Crystal	Case	Functional	Remark	Result
Sb-substituted TiO2 (rutile phase, 4 Sb replacing Ti, 1 Ti vacancy, 16 f.u. cell)	lowest arrangement found, stress-free, space group C2/m, the ideal rutile cell's axes a ≤ b, single domain at 0 K and fixed strain	r2SCAN+rVV10 with PBEsol's Born charges and ε∞	this method missed its lab check; the rutile cell can't hold a distortion that may lower it; undoped rutile TiO2 comes out much too soft	relative permittivity ε_r in the b direction from the D–E chord between ±1 MV/cm 80.1; induced dielectric polarization P_ind (E ∥ b, 1 MV/cm) 7.00 μC cm⁻²; stored energy density at 1 MV/cm along the b axis 3.19 J/cm³
Ruddlesden-Popper Sr5Sn4O13	stress-free, space group Cmc21, the ideal Ruddlesden-Popper cell's axes a ≤ b, single domain at 0 K and fixed strain	DFT-PBEsol	not checked against measurements	relative permittivity ε_r in the b direction from the D–E chord between ±1 MV/cm 17.2; induced polarisation along the b axis at 1 MV/cm, in the stiffer sense 1.43 μC cm⁻²; charged energy density for a b-axis field of 1 MV/cm with the dielectrically stiffer polarity 0.71 J/cm³; change in polarization on applying 1 MV/cm along the softer of the ±b directions 1.44 μC cm⁻²; energy stored per unit volume in a 1 MV/cm field along the softer of the ±b directions 0.72 J/cm³
BaTiO3-based perovskite alloy with 2 Y on the Ba sublattice and 2 Al on the Ti sublattice per 8 formula units	one quasi-random cell, stress-free, space group Cm, pseudocubic axes a ≤ b ≤ c, single domain at 0 K and fixed strain	DFT (LDA)	the same calculation in r2SCAN+rVV10 missed its lab check; the cell is polar, so this may be a frozen ferroelectric's response	relative permittivity ε_r in the b direction from the D–E chord between ±1 MV/cm 90.1; induced polarisation along the b axis at 1 MV/cm, in the stiffer sense 7.67 μC cm⁻²; charged energy density for a b-axis field of 1 MV/cm with the dielectrically stiffer polarity 3.73 J/cm³; change in polarization on applying 1 MV/cm along the softer of the ±b directions 8.12 μC cm⁻²; energy stored per unit volume in a 1 MV/cm field along the softer of the ±b directions 3.91 J/cm³
SrTiO3-based perovskite alloy with 6 Ba on the Sr sublattice and 6 Hf on the Ti sublattice per 8 formula units	one quasi-random cell, stress-free, space group Cm, pseudocubic axes a ≤ b ≤ c, single domain at 0 K and fixed strain	DFT (LDA)	not checked against measurements; the cell is polar, so this may be a frozen ferroelectric's response; omits the quantum motion that keeps real SrTiO3 non-polar	relative permittivity ε_r in the b direction from the D–E chord between ±1 MV/cm 55.9; induced polarisation along the b axis at 1 MV/cm, in the stiffer sense 4.66 μC cm⁻²; charged energy density for a b-axis field of 1 MV/cm with the dielectrically stiffer polarity 2.28 J/cm³; change in polarization on applying 1 MV/cm along the softer of the ±b directions 5.05 μC cm⁻²; energy stored per unit volume in a 1 MV/cm field along the softer of the ±b directions 2.54 J/cm³